We ran DFT-PBEsol on F diffusion along the coincidence interface of Ru(0001) with Si-terminated 3C-SiC(111) (domain-matched at 4:3 surface unit cells, 30° twist, SiC carrying strains of 1.4% and 1.4%) (remark: the same calculation in r2SCAN missed its lab check; an idealized interface; not relaxed in its magnetic state) and found that its segregation energy from its most stable site in bulk Ru (negative if bound) is -2.83 eV.

When the hcp Ru (11-22)[1-100] symmetrical tilt grain boundary containing Mg (boundary loaded with 1.06 solute atoms per nm²) is calculated with DFT-PBEsol (remark: the same calculation in r2SCAN missed its lab check), the segregation energy from its most stable site in bulk Ru (negative if bound) (most stable site) is -0.50 eV.